First-principles data

[strained cells' levels (r2SCAN, without spin-orbit coupling)] orthorhombic La3AlTe6 in Cmc21, no. 36: deformation potential constant E1 for electrons = 2.0 eV
[strained cells' levels (r2SCAN, without spin-orbit coupling)] wurtzite-derived zinc silicon nitride: deformation potential constant E1 for electrons = 7.2 eV